First-principles data

Within DFT-PBEsol, wurtzite ZnO with 16.7% Cd on the cation sublattice (unstressed, disorder represented by a single Zn₄₀Cd₈O₄₈ quasirandom cell) (remark: not checked against measurements; the gap is narrow, which makes responses unsure) is found to have an open-circuit longitudinal sound velocity along the c axis of 5.92 km/s.

wurtzite BeO with 33.3% Zn on the cation sublattice (unstressed, disorder represented by a single Be₃₂Zn₁₆O₄₈ quasirandom cell) was studied in r²SCAN+rVV10 (remark: not checked against measurements), where its open-circuit longitudinal sound velocity along the c axis equals 9.02 km/s.

wurtzite AlN with Ga on 8.33% of the cation sites (stress-free, one quasi-random Al44Ga4N48 cell) was studied in DFT (LDA), where its open-circuit longitudinal sound velocity along the c axis equals 10.62 km/s.

Within DFT (LDA), w-Al₀.₇₅Sc₀.₂₅N with 6.25% Hf and 2.08% compensating vacancies on the cation sublattice ((0001) film, +1% biaxial strain, one Al₃₂Sc₁₂Hf₃N₄₈ SQS) (remark: not checked against measurements) is found to have an open-circuit longitudinal sound velocity along the c axis of 7.91 km/s.